| Crystal | Space group | Theory | Real permittivity ε′ at 633 nm | Imaginary part of the relative permittivity at 633 nm |
|---|---|---|---|---|
| intermetallic MgNiPdZn | F-43m | DFT (r2SCAN) | -5.0 | 14 |
| yttrium ruthenium arsenide (YRu2As2) | I4/mmm | DFT (r2SCAN) | 6.8 | 16 |
| intermetallic SrIrGa6 | P4/mmm | DFT (r2SCAN) | -8.4 | 18 |
| La3Rh4Si4 | I-43m | DFT (r2SCAN) | 0.91 | 19 |